| Compound | Case | Method | Remark | Result |
|---|---|---|---|---|
| amorphous ternary oxide containing indium and gallium in a mole ratio of 1 to 5 | In atom (bonded to 5 O at 2.06 to 2.41 Å), non-defective cell, melt-quench realization 1 | HSE06 on r2SCAN geometries | such values missed their lab check, which had only other elements; a learned potential made the glass; the sign means little, as η is near 1 | C_Q (e²qQ/h) of ¹¹⁵In -137 MHz |
| ZnO (zinc oxide) | K atom occupying a Zn lattice site, charge -1, atom: O with 3 Zn at 1.90 to 1.91 Å and 1 K at 2.42 Å, 2.4 Å from the defect | r2SCAN ΔSCF | such values missed their lab check | O 1s core-level shift (CLS) referenced to the ideal bulk crystal -1.22 eV; initial-state component of the oxygen 1s XPS chemical shift, referenced to the defect-free host -1.36 eV; final-state contribution to the O 1s core-level shift relative to the perfect crystal 0.14 eV |
| Si | Y in an interstitial position, charge +1, spin 1, about C3v symmetry, nucleus: Si with 4 Si at 2.35 to 2.36 Å, 5.99 Å from the atom with the most spin, mean of 3 alike | DFT-HSE06 | the ground state is unsure; the isotropic part lacks core polarization | smallest-magnitude principal value of the ²⁹Si hyperfine tensor -9.99 MHz; median-magnitude eigenvalue of A(²⁹Si) -10.1 MHz; largest-magnitude principal component of A(²⁹Si) -10.6 MHz |
| reaction dmpd* + O* → CH3C(CH)CHC(CH2)CH3* + OH* on Ru(0001) | dmpd: 2,4-dimethylpentadienyl | rev-vdW-DF2 | not checked against measurements | ΔE_rxn (species adsorbed separately) 0.29 eV |
| Si-H cleavage by H2O(l) in SiHF2-H | associative mechanism, in pure water, 3 extra water molecules treated explicitly | ωB97M-V/C-PCM//B3LYP-D4 | this method missed its lab check | complexation free energy at 25 °C (reactant complex minus separated reactants) 23.5 kJ mol⁻¹; ΔG_TS1 referenced to the separate reactants (Si–O bond making and H transfer, T = 25 °C) 56.8 kJ mol⁻¹; relative Gibbs energy of TS2 (Si-H cleavage and H transfer, 25 °C, separated reactants = 0) 75.6 kJ mol⁻¹; ΔG of the product complex vs. separated reactants (25 °C) -84.2 kJ mol⁻¹ |
| AlF3 in amorphous form | reaction Al(hfac)3* → Al vacancy + Al(hfac)3(g) at a top Al atom (originally bonded to 5 F), surface unit cell of 1.39 nm² | r2SCAN+rVV10 | not checked against measurements; a state may be metastable; crowded by its periodic images; one site of one small amorphous model | ΔE_des of the etch product 2.88 eV |
| cleavage of adsorbed Si3H8 into adsorbed SiH3SiH2SiH2 and one H adatom on the Si-terminated (021) face of TiSi2 in the C49 structure (lattice constants ordered a < c < b) | - | harmonic transition-state theory on RPBE//rev-vdW-DF2 | an adsorbate has partly split; the barrier may be too low, as DFT didn't follow the whole path; the reactant is unbound in this method, so this means little | log10(k1/s⁻¹), forward step, T = 200 °C 11.3; log10(k1/s⁻¹), forward step, T = 300 °C 11.6; log10(k1/s⁻¹), forward step, T = 400 °C 11.9 |
| trifluoroacetylacetone (enol) adsorbed on α-cristobalite SiO2(101) with 2.4 OSiMe3 and 2.4 OH per nm² | coverage 0.61 per nm², reacted: C6H8O2F3 (with CH3 from the surface, on Si), 1 O-H bond opened and 1 O-H bond formed | rev-vdW-DF2//r2SCAN+rVV10 | not checked against measurements; one of several forms of this termination; other products may be lower | ΔE_ads, reactive, from the gas phase (exothermic < 0) -1.36 eV |